r²SCAN gives Zr3TiRe8 (space group P3m1) a heat of formation of -0.4 eV per atom.
PBE0@PBE gives a (001) slab of NaPF6 (space group Fm-3m) (11.7 Å film) a theoretical direct band gap of 10.28 eV.
MACE-MPA-0+D3(BJ) (machine-learned potential) gives a (001) slab of ScAlO3 (space group C2/m) (19.2 Å film) a specific surface energy of 1.3 J/m².
LDA predicts that substitutional O on the C site in TaMoC2 (space group P-6m2) (1 in 24) (remark: doubtful: it includes the strain energy of another functional's geometry) has an energy of substitution of -4.4 eV.
MACE-MPA-0+D3(BJ) (machine-learned potential) gives neutral antisite Se on the S sublattice in InGaSSe (space group P-6m2) (32-atom cell, from the pure elements) an E_form of 0.1 eV.
r²SCAN gives Ag4Zn2Si2S5O3 (space group P1) a mean nearest-neighbor distance dNN(S) of 2.142 Å.
PBE+SOC gives neutral antisite Hg on the I sublattice in Hg2AsI (space group R3m) (28-atom cell, from the pure elements) (remark: doubtful: it includes the strain energy of another functional's geometry) an E_form of 1.8 eV.
PBE0 predicts that HfSeS (space group P-3m1) has a theoretical largest spacing between adjacent energy levels near the Fermi level of 1.466 eV and a theoretical occupied-unoccupied gap of 1.466 eV.
rSCAN predicts that substitutional Se on the S site (next to 2 Cd, 1 Co and 1 Sb) in CoCdSb2S2 (space group Pm) (1 in 8) has an electronic density of states near the Fermi level (within about 0.4 eV) of 0.254 states/eV per atom.
HSE03 gives a (010) slab of InGa2As3 (space group Imm2) (12.5 Å film) a theoretical direct band gap of 1.314 eV.
LDA gives WSiC2 (space group P63mc) a heat of formation of 0.3 eV per atom.
PBE0@PBE gives the (010) surface of Mg2CdO3 (space group Immm) (9.0 Å film) a theoretical direct band gap of 3.945 eV.
LDA gives substitutional Li on the Cu site in a sheet of CuC2N2S2 (1 in 5) an energy of substitution of -1.6 eV.
PBEsol gives a (100) slab of D0a Cu3Al (4.2 Å film) a workfunction of 4.7 eV.
LAK predicts that a neutral Hf-on-Ti antisite in HfTiO4 (space group Pc) (24-atom cell) has a theoretical largest spacing between adjacent energy levels near the Fermi level of 3.811 eV and a theoretical occupied-unoccupied gap of 3.811 eV. Experimentally, HfTiO4 (orthorhombic, Pbcn) has an optical gap of 3.42 eV (film, annealed, indirect allowed transition, XPS Hf:Ti 0.38:0.62, optical absorption).
PBE predicts that a (11-20) slab of CoFe (space group R-3m) (7.6 Å film) has an electronic density of states near the Fermi level (within about 0.2 eV) of 1.217 states/eV per atom, a near-EF spin polarization of -68.16 % and a largest on-site spin moment of 2.918 μ_B.
r²SCAN gives Cd3ZnS3Se (space group R3m) an a of 8.221 Å and a c-axis lattice parameter of 10.13 Å.
PBEsol predicts that a neutral Ti interstitial in Hf3Ti3N4 (space group R32) (40-atom cell) has an electronic density of states near the Fermi level (within about 0.4 eV) of 0.443 states/eV per atom.
PBE predicts that substitutional Ga on the Zn site (site 2 of 4) in MgZn2O3 (space group Cm) (1 in 12) has an a of 10.87 Å, a b-axis lattice constant of 3.283 Å, a c-axis lattice parameter of 9.217 Å, a ⟨d⟩ from the doped site to its 4 NNs of 1.910 Å and a change in average atomic volume of 0.683 %.
r²SCAN gives a (100) slab of alpha-ZrSi (space group Pnma) (10.4 Å film) an electronic density of states near the Fermi level (within about 0.2 eV) of 0.493 states/eV per atom.
r²SCAN gives Cd substituting for Li (next to 4 Bi and 4 Li) in cubic Li3Bi (space group Fm-3m) (1 in 24) an energy of substitution of 1.7 eV.
r²SCAN gives neutral antisite Hg on the Mg sublattice in MgCdHgSe3 (space group P3m1) (24-atom cell, from the pure elements) an E_form of 2.5 eV.
SevenNet-l3i5 (machine-learned potential) predicts that a sheet of alpha-SnO (space group P4/nmm) (1 layer) (remark: doubtful: it includes the strain energy of another functional's geometry) has a heat of formation of -1.3 eV per atom.
PBE0@PBE predicts that substitutional W on the Al site in α-Al2O3 (space group R-3c) (1 in 16) (remark: doubtful) has a theoretical largest spacing between adjacent energy levels near the Fermi level of 4.073 eV. In experiments on undoped Al2O3 (corundum, R-3c), the band gap is 9.1 eV (300 K, normal-incidence specular reflectance).